First-principles data

| crystal | space group | case | theory | remark | result |
|---|---|---|---|---|---|
| ScAl2V8(BO3)11 | R32, rhombohedral | - | DFT (r2SCAN) | the magnetic order is undecided | largest site-resolved magnetic moment 1.59 μB; magnetization 0.38 T; energy of the lowest non-ferromagnetic order relative to the ferromagnetic state 0.0 meV per magnetic atom |
| Ba7SrCaSi12O15(CN2)6N8 | P1, triclinic | - | PBE0 | - | volume per atom 15.1 Å³/atom |
| CdZnSeS | R3m, rhombohedral | - | phonons at Γ and the response to a field (r²SCAN) | - | AMSET input static dielectric constant ε0 10.0; effective energy of the polar optical phonons 32 meV |
| CdZnSb3As | P41 | (104) surface | DFT (r2SCAN) | may be polar | surface energy 0.43 J/m^2 |
| Pd5BH4 | I4, tetragonal | - | DFT (r2SCAN) | - | E_f -0.08 eV atom⁻¹ |
| Ag2ZnGeTe4 | Pc | - | Boltzmann equation in r²SCAN+rVV10 | - | off-diagonal fraction κOD/κL at 300 K (BTE, r2SCAN) 15.64 %; highest-to-lowest directional ratio of lattice thermal conductivity κl at 300 K obtained by solving the BTE with r2SCAN force constants 1.32; lattice thermal conductivity along the least conductive direction at 300 K (BTE, r2SCAN) 0.80 W/mK; average phonon linewidth-to-frequency ratio at 300 K from the Boltzmann transport equation with r2SCAN 4.03 %; direction-averaged lattice contribution to the thermal conductivity at 300 K from Boltzmann transport theory at the r2SCAN level 0.90 W/mK |
| Ba3NiO4 | R-3, rhombohedral | - | r²SCAN+U | - | frequency of the lowest-lying optical mode 61 1/cm |
| Al6WO12 | R-3, rhombohedral | - | DFT (r2SCAN) | without LO-TO splitting | top zone-centre optical mode 896 1/cm |